Computed values

(110) surface of molybdenum with a 2×1 superstructure of oxygen in threefold hollows at half-monolayer coverage, surface Mo atom (bonded to 2 O and 10 Mo, and to O and N of the adsorbate; 0.9 Å below the adsorbate-free surface's top heavy atom) beside intact adsorbed N2O, θ = 0.89 nm⁻²
functional: PBEsol ΔSCF on r2SCAN+rVV10 geometries
remark: at best metastable, as a reacted form is lower
Mo 3d5/2 BE (vs. EF, one-point calibration to experiment): 228.52 eV
Mo 3d5/2 CLS relative to the substrate component: 0.62 eV